Calculated properties

Ga4PAs2Sb in P-4m2, no. 115 by GFN1-xTB (tight binding) (remark: without LO-TO splitting) -> highest zone-center phonon frequency 301 cm⁻¹
V-Zn-Cu compound V3ZnCu in I4mm, no. 107 by r2SCAN -> formation energy 0.0 eV per atom